Q: What does transition-state theory on r2SCAN+rVV10 give for the reaction MoO2Cl2 → MoO2Cl* + Cl* at a full inhibitor layer of butanethiol (bound by BuSH → C4H9S* + H*; 5.1 per nm²), less one molecule per cell, on clean (001) surface of C54-type TiSi2 (1.57 nm² supercell, gas pressure 10 Pa) (remark: not checked against measurements; from a constrained structure, not a true saddle; other bonds change too; the slab has a lower form; with estimated vibrations)?
A: The log10(k_rev/s⁻¹) at 400 °C is 12.1.

Q: What does transition-state theory on r2SCAN+rVV10 give for the reaction [C4H10N]* + HfCp(NMe2)3 → NMe2* + [C4H10N]Hf(C5H5)(NMe2)2 (HfCp(NMe2)3 = (cyclopentadienyl)tris(dimethylamido)hafnium) at a full inhibitor layer of butylamine (bound by BuNH2 + OH* → C4H10N* + H2O; 4.2 per nm²), less one molecule per cell, on amorphous HfO2 surface with an OH density of 6.7 nm⁻² (1.19 nm² supercell, gas pressure 10 Pa) (remark: not checked against measurements; from a constrained structure, not a true saddle; in the adsorbed product the ligand only bridges to the surface; one patch of a glass that a learned potential made; the constraint may raise the top; with estimated vibrations)?
A: The log10(k_rev/s⁻¹) at 250 °C is 9.1.

Q: What does transition-state theory on rev-vdW-DF2//r2SCAN+rVV10 give for the reaction [C4H10O3P]H* + HfCp(NMe2)3 → [C4H10O3P]Hf(C5H5)(NMe2)2* + HNMe2 (HfCp(NMe2)3 = (cyclopentadienyl)tris(dimethylamido)hafnium) at a full inhibitor layer of butylphosphonic acid (bound by BuPO3H2 → PC4H10O3* + ½ H2; 5.4 per nm²), less one molecule per cell, on clean (110) facet of W (1.48 nm² supercell, gas pressure 10 Pa) (remark: not checked against measurements; a higher saddle may lie on the way; a product has no bond to the surface, and might desorb; an unconfirmed saddle; the reference layer relaxed to a lower form; with estimated vibrations)?
A: The log10(k_rev/s⁻¹) at 250 °C is 7.6.

Task: estimate the transition-state theory on optB88-vdW//r2SCAN+rVV10 result for the reaction [C4H9S]* + Ru(dmbd)(CO)3 → [C4H9S]Ru(dmbd)(CO)2* + CO (Ru(dmbd)(CO)3 = tricarbonyl(2,3-dimethylbutadiene)ruthenium) at a full inhibitor layer of butanethiol (bound by BuSH → C4H9S* + ½ H2; 5.6 per nm²), less one molecule per cell, on bare TiN(100) slab (1.78 nm² supercell, gas pressure 10 Pa) (remark: not checked against measurements; a spectator ligand has slipped on or left its metal; from a constrained structure, not a true saddle; the reference layer relaxed to a lower form; with estimated vibrations).
Answer: log10(k_rev/s⁻¹) at 250 °C 9.3

Q: What does transition-state theory on r2SCAN+rVV10 give for the reaction N-H* + HfCp2Cl2 → N-Hf(C5H5)2Cl* + HCl (HfCp2Cl2 = dichlorobis(cyclopentadienyl)hafnium) on a-Si3N4 with 4.3 NH2/nm² and 4.3 NH/nm² (1.16 nm² supercell, gas pressure 10 Pa) (remark: this method missed its lab check on sticking probabilities; its edge-sharing tetrahedra may be unusually reactive; one patch of a glass that a learned potential made; the adsorbed by-product has given its proton to another atom; the slab has a lower form)?
A: The log10(k_rev/s⁻¹) at 250 °C is 6.0.

Q: What does transition-state theory on rev-vdW-DF2//r2SCAN+rVV10 give for the reaction HfI4 → HfI3* + I* at a full inhibitor layer of ethanol (bound by EtOH → C2H5O* + ½ H2; 5.7 per nm²) on bare Ru(0001) (1.57 nm² cell, gas at 10 Pa) (remark: not checked against measurements; a product has no bond to the surface, and might desorb; from a constrained structure, not a true saddle; includes a rearrangement of the surface; other bonds change too; the inhibitors move aside, over an unknown barrier; the top may be a constrained point on the way into the layer; with estimated vibrations)?
A: The log10(k_rev/s⁻¹) at 250 °C is -28.2.

Q: What does transition-state theory on optB88-vdW//r2SCAN+rVV10 give for the reaction Mo(PhEt)(PhEt·H)* + H2 → MoH(PhEt)(PhEt·H)* + H* (with that H on an atom that held the fragment) on amorphous SiO2 with 4.1 OH per nm², carrying the product of O-H* + Mo(PhEt)2 → O-Mo(PhEt)(PhEt·H)* (1.45 nm² supercell, gas pressure 10 Pa) (remark: not checked against measurements; a lower path may exist; a product has no bond to the surface, and might desorb; a structure isn't fully relaxed; one patch of a glass that a learned potential made; other bonds change too; the precursor's own reaction is doubtful; the saddle covers only part of the step; the slab has a lower form)?
A: The log10(k_rev/s⁻¹) at 250 °C is 5.6.

Task: estimate the transition-state theory on optB88-vdW//r2SCAN+rVV10 result for the reaction MoOCl4 → MoCl4* + O* at a full inhibitor layer of 3-hexyne (bound by hexyne → C6H9* + ½ H2; 3.3 per nm²) on clean (110) facet of Mo (1.54 nm² supercell, gas pressure 10 Pa) (remark: not checked against measurements; from a constrained structure, not a true saddle; with estimated vibrations).
Answer: log10(k_rev/s⁻¹) at 400 °C 10.2